Computed values

crystal  space group  method  ΔEf [eV/atom]
Cl₈CrLi₆  I4/mmm  r2SCAN+U  -1.9